Calculations on the (11-20) surface plane of GaBNP (P3m1, #156) (6.4 Å film) with MS0 yield an electron affinity χ of 3.62 eV.
Calculations on Si substituting for Al (site 2 of 5) in Ga3Al5P5As3 (Cm) (20% Si) with r²SCAN yield a lattice parameter a of 25.33 Å, a unit cell dimension b of 3.951 Å, a unit cell dimension c of 6.755 Å, a mean distance between the dopant and its 4 nearest neighbours of 2.332 Å and a ΔV/V (per-atom volumes) of -1.230 %.
Calculations on a chlorine substitutional on oxygen in La5B2N4O2 (P-1, #2) (1 in 4) with r2SCAN+D3(BJ) yield an energy of substitution of 2.98 eV.
With PBEsol, we obtain for a neutral carbon vacancy (site 1 of 5) in Mo2TiSi2C5 (P3m1, #156) (40-atom cell, from the pure elements) a defect formation enthalpy ΔH_f of 0.50 eV.
Calculations on PbPdF6 (R-3m, #166) with r2SCAN+rVV10 yield an enthalpy of formation of -1.97 eV atom⁻¹.
Calculations on a neutral platinum vacancy in CuPt2Y (P4/mmm, #123) (32-atom cell, from the pure elements) with MACE-MPA-0 (machine-learned potential) yield a defect formation enthalpy ΔH_f of 1.73 eV.
Calculations on the (100) surface plane of FeSrO2Cl (C2/m, #12) (9.5 Å film) with HSE12s (remark: not the ground state) yield a largest local spin magnetic moment μ_spin of 4.164 Bohr magnetons.
With r²SCAN, we obtain for the (110) surface of Ba4Mg5La (P4/mmm) (5.9 Å film) a mean nearest-neighbour distance of 3.438 Å, a slab thickness between the outermost nuclei of 3.568 Å and a minimum nearest-neighbour distance of 3.188 Å.
Calculations on W substituting for Ta (site 1 of 3) in Ta5Al3 (Cmmm) (1 in 20) with r²SCAN yield a lattice parameter a of 8.553 Å, a unit cell dimension b of 8.700 Å, a unit cell dimension c of 3.637 Å, a mean distance between the dopant and its 12 nearest neighbours of 2.891 Å and a ΔV/V (per-atom volumes) of -0.575 %.
With PET-OMat-S (machine-learned potential), we obtain for a tungsten substitutional on niobium in NbAgCs2Se4 (Fddd, #70) (1 in 4) an energy of substitution of 1.92 eV.
With r2SCAN+D4, we obtain for Ga5In2P3Sb4 (Cm, #8) a calculated occupied-unoccupied gap of 0.000 eV.
Calculations on the (001) surface plane of NaCl-type YS (16.4 Å film) with HSE06 (remark: doubtful: it includes the strain energy of another functional's geometry) yield an E_surf of 0.58 J m-2.